Simulation summary

In5GaSb3As3 in No. 8 was studied in AM05, where its In5GaAs6–In5GaSb6 mixing energy (Cm endmembers as reference) equals 15.38 meV per atom.